Q: What does DD-r2SCAN give for substitutional indium next to substitutional tellurium in elemental silicon (net spin 0 μB at charge +1 and 1 μB at charge 0) (remark: depends on the cell's size; such values missed their lab check)?
A: The FWHM at 0 K of the luminescence from electron capture by a centre of charge +1 is 0.04 eV and the spectral width of the emission at T = 0 K (h⁺ capture, initial q = 0) is 0.06 eV.

Q: What does DFT-HSE06 give for an oxygen divacancy in monoclinic hafnium(IV) oxide (P2_1/c, no. 14) (on the O site with 4 Hf neighbours at a mean 2.20 Å and the O site with 4 Hf neighbours at a mean 2.20 Å, net spin 1 μB at charge -1 and 0 μB at charge -2) (remark: the spin is unsure; the host also self-traps holes; such values missed their lab check)?
A: The spectral width of the emission at T = 0 K (h⁺ capture, initial q = -2) is 0.43 eV.